Computed values

| crystal | symmetry | system | method | result |
|---|---|---|---|---|
| orthorhombic ordered Ge1.5Si1.5C2 | Imm2, orthorhombic | +2.25% [010]/[100] shear strain | DFT-r2SCAN | average distance from each atom to its closest neighbor 1.958 Å; smallest first-neighbour distance of carbon 1.924 Å; longest C bond length in the first coordination shell 2.010 Å |
| aluminium nitride (AlN) | - | +2.25% [11-20]/[1-100] shear strain | DFT-HSE06 | average distance from each atom to its closest neighbor 1.882 Å; smallest first-neighbour distance of nitrogen 1.882 Å; longest N bond length in the first coordination shell 1.898 Å |
| WV3O8 | Cmmm | +2% biaxial strain in the (001) plane, other dimensions held | DFT-r2SCAN | average distance from each atom to its closest neighbor 1.941 Å; smallest first-neighbour distance of tungsten 1.937 Å; longest W bond length in the first coordination shell 1.963 Å |
| orthorhombic Ba2SrCu3In9 | Fmm2, orthorhombic | at the lattice parameters of Ba2SrAu3In9 | DFT-r2SCAN | average distance from each atom to its closest neighbor 2.898 Å; mean Cu-site bond distance (CN = 5) 2.741 Å |
| BaSrGa2 | P-1 | P-1 order with 67% unlike pairs | DFT-r2SCAN | average distance from each atom to its closest neighbor 2.976 Å |
| tetragonal ordered GaP0.4As0.6 | I-4m2, tetragonal | at the lattice parameters of In5P2As3 | DFT-r2SCAN | average distance from each atom to its closest neighbor 2.604 Å; mean Ga-site bond distance (CN = 4) 2.610 Å |
| cubic Co7Pt | Fm-3m, cubic | (001) plane strained biaxially by +3%, remaining dimensions unchanged | DFT-PBEsol | average distance from each atom to its closest neighbor 2.549 Å; smallest first-neighbour distance of platinum 2.549 Å; longest Pt bond length in the first coordination shell 2.586 Å |
| tetragonal MnPd2Al | I4/mmm, tetragonal | at the lattice parameters of MnPd2Ga | DFT-PBEsol | average distance from each atom to its closest neighbor 2.673 Å; mean Al-site bond distance (CN = 12) 2.714 Å |
| rhombohedral Co2CuAl4 | R-3m, rhombohedral | at the lattice parameters of Ir2CuAl4 | DFT-r2SCAN | average distance from each atom to its closest neighbor 2.507 Å; mean Co-site bond distance (CN = 11) 2.648 Å |
| monoclinic cesium hydrogen sulfide (CsHS) | P21/m, monoclinic | at the lattice parameters of CsHSe | DFT-HSE06 | average distance from each atom to its closest neighbor 2.034 Å; average distance from the S site to its first coordination shell 1.344 Å |
| Ni5CdP | P4/mmm | on the lattice of Ni5InP | DFT-r2SCAN | average distance from each atom to its closest neighbor 2.324 Å; mean Cd-site bond distance (CN = 12) 2.627 Å |
| tetragonal Hf4MoN4 | I4/m, tetragonal | at the lattice parameters of Hf4ZrN4 | DFT-r2SCAN | average distance from each atom to its closest neighbor 2.260 Å; mean Mo-site bond distance (CN = 4) 2.335 Å |
| NiAs-type aluminium phosphide | P63/mmc, hexagonal | (11-20) plane strained biaxially by -2.25%, remaining dimensions unchanged | DFT-r2SCAN | average distance from each atom to its closest neighbor 2.468 Å; smallest first-neighbour distance of phosphorus 2.468 Å; longest P bond length in the first coordination shell 2.489 Å |
| orthorhombic Nb2Co2GeGa | Pmc21, orthorhombic | at the lattice parameters of Nb2Co2GeSi | DFT-r2SCAN | average distance from each atom to its closest neighbor 2.417 Å; mean Ga-site bond distance (CN = 9) 2.513 Å |
| Sr2PbB3P3O15 | C2 | +3% uniaxial strain along [100], other dimensions held | DFT-r2SCAN | average distance from each atom to its closest neighbor 1.623 Å; smallest first-neighbour distance of boron 1.433 Å; longest B bond length in the first coordination shell 1.527 Å |
| orthorhombic Ag3Pd3InSb | Imm2, orthorhombic | (010) plane strained biaxially by +2.4%, remaining dimensions unchanged | DFT-r2SCAN | average distance from each atom to its closest neighbor 2.796 Å; smallest first-neighbour distance of palladium 2.743 Å; longest Pd bond length in the first coordination shell 3.439 Å |